First-principles data

| Formula | Symmetry | System | experiment | Method | Remark | Result |
|---|---|---|---|---|---|---|
| Zr2O3 | P42/nmc | - | - | DFT-r2SCAN | - | formation energy -3.4 eV per atom |
| ordered Sr<sub>2</sub>MgW<sub>0.6</sub>Mo<sub>0.4</sub>O<sub>6</sub> | I4/m, No. 87 | (110) slab | - | DFT-r2SCAN | - | surface energy 1.3 J/m² |
| Pb2Bi | P-3m1 | - | - | DFT-r2SCAN | - | volume 31 Å³ per atom |
| B<sub>2</sub>O<sub>3</sub>NH<sub>3</sub> | P2<sub>1</sub>, No. 4 | (021) slab | - | r²SCAN+rVV10 | - | surface energy 0.2 J/m² |
| Zn<sub>4</sub>CuY | P-6m2, No. 187 | (11-22) slab | - | DFT-PBEsol | - | surface energy 1.5 J/m² |
| Na<sub>2</sub>GeS<sub>3</sub> | P2<sub>1</sub>/c, No. 14 | - | - | evGW0 | - | calculated band gap 4.7 eV |
| AgCuO2 | P63/mmc | - | - | r²SCAN+U | - | calculated least direct gap 0.80 eV |
| IrP2 | Fdd2 | - | - | DFT-r2SCAN | - | volume 15 Å³ per atom |
| AcTa2O6 | P4/mmm | (110) surface | - | r²SCAN+rVV10 | - | surface energy 1.3 J/m² |
| Ba2SiP4 | I-42d | - | - | r²SCAN+rVV10 | - | shear modulus 32 GPa; Young's modulus 80 GPa |
| Ca2YSi5 | Amm2 | - | - | r²SCAN+rVV10, from the optical spectrum | - | plasma energy of the free electrons 2.78 eV |
| CsGaP2 | Cmme | - | - | derived from AMSET without the carriers' screening of phonons (r²SCAN's bands fitted to HSE06's, with spin-orbit coupling), and from the phonons' Boltzmann equation (r²SCAN) | - | peak figure of merit with holes at 900 K for the lattice scaled from 300 K 0.93 |
| Cd<sub>2</sub>Sr<sub>3</sub>O<sub>5</sub> | R-3m, No. 166 | - | - | DFT-HSE06 | - | calculated least direct gap 3.41 eV |
| breithauptite (NiSb) | P6<sub>3</sub>/mmc, No. 194 | - | - | Eliashberg theory (on r²SCAN's linear response, with PBEsol's spin-orbit correction) | - | Sommerfeld coefficient γ in r2SCAN, with any correction for spin-orbit coupling 2.51 mJ/(mol K²); superconducting temperature by anisotropic Eliashberg theory in r2SCAN, with any correction for spin-orbit coupling 0.0 K; electron-phonon coupling λ 0.28; superconducting temperature by isotropic Eliashberg theory 0.0 K; product of λ and the phonons' mean square energy in r2SCAN, with any correction for spin-orbit coupling 81 meV²; logarithmic mean energy of the phonons that couple in r2SCAN, with any correction for spin-orbit coupling 14.5 meV |
| Sc9Mo11Ge4Si12 | Pm | - | - | DFT-r2SCAN | - | calculated band gap 0.0 eV |
| Tc<sub>2</sub>NbGe | Fm-3m, No. 225 | - | - | DFT-r2SCAN | - | volume 15 Å³ per atom |
| CoMg<sub>3</sub>O<sub>4</sub> | Pm-3m, No. 221 | temperature: 300 | - | Boltzmann equation in PET-OMat, on a structure that the potential relaxed and DFT didn't | - | share of the lattice thermal conductivity that is tunnelling between modes at 300 K by the Boltzmann equation in a learned potential 3.00 %; share of the heat-carrying phonons' scattering that is by four-phonon collisions at 300 K by the Boltzmann equation in a learned potential 8.0 %; free path beyond which half of the heat is carried at 300 K by the Boltzmann equation in a learned potential 77.1 nm; lattice thermal conductivity along a at 300 K by the Boltzmann equation in a learned potential 22.86 W/(m K); lattice thermal conductivity along b at 300 K by the Boltzmann equation in a learned potential 22.86 W/(m K); lattice thermal conductivity along c at 300 K by the Boltzmann equation in a learned potential 22.86 W/(m K) |
| Al<sub>2</sub>PdRh | Fm-3m, No. 225 | (111) slab | - | DFT-r2SCAN | - | surface energy 1.6 J/m² |
| Ni2O3 | C2/m | - | Ni2O3 (phase not stated): formation enthalpy -487 kJ/mol (298 K) | DFT-HSE06 | - | formation energy -1.0 eV per atom |
| Ni<sub>2</sub>BaGe | P6<sub>3</sub>/mmc, No. 194 | - | - | DFT-r2SCAN | - | root-mean-square Fermi velocity 5.21 10⁵ m/s; ratio of the middle to the lowest plasma frequency 5.2 |
| alpha-ThSi2-type LaSi2 | I41/amd | (112) surface | - | DFT-r2SCAN | - | surface energy 0.8 J/m² |
| RhCo<sub>2</sub>Cu<sub>3</sub>O<sub>6</sub> | C2/m, No. 12 | - | - | r²SCAN+U | - | formation energy -1.0 eV per atom |
| HfTa6O12 | Imm2 | wavelength: 555, thickness: 200 | - | r²SCAN, for the best-conducting or the mean polarisation | above a zero of ε1 at 0.82 eV that is too damped to count | energy of the lowest plasmon for the best-conducting or the mean polarisation 14.72 eV |
| W<sub>4</sub>PbO<sub>12</sub> | Im-3m, No. 229 | - | - | DFT-r2SCAN | - | bulk modulus 244 GPa |